Computed values

CoPt (001) on ThOTe (001); r2SCAN+rVV10 with HSE06 band edges (remark: this method failed a lab check: a barrier's change between two metals on one substrate); n-type barrier height -0.12 eV; p-type barrier height 0.66 eV